First-principles data

With r²SCAN, we obtain for ThAlGeSi (space group P-3m1, trigonal) a ρ of 6.86 g/cm³, an E_hull (compound itself excluded from the hull) of 101 meV per atom, a cohesive energy of 4.94 eV per atom and a density of states at the Fermi level of 0.38 per eV per atom.